First-principles data

At the optB88-vdW//rev-vdW-DF2 level, the decomposition of surface-bound CHNHC to surface-bound CHNC and hydrogen adatom on Ru(10-11) (remark: the same calculation in rev-vdW-DF2 missed its lab check) shows an E<sub>a</sub> from the adsorbed reactant of 1.13 eV.